Calculated properties

With hybrid DFT (HSE06), we obtain for a Si vacancy with added 4 H near the interface of SiO2 on Si0.75Ge0.25(001) strained to Si (within Si0.75Ge0.25, 3.5 Å from interface no. 1) (remark: one site in one model; a nearby site is lower; a lower state of another sort isn't counted; not checked against measurements) a binding energy (positive if bound) relative to 4 separate atoms of interstitial H 8.3 Å into the Si0.75Ge0.25 (Fermi level at the CBM of Si0.75Ge0.25) of 6.63 eV.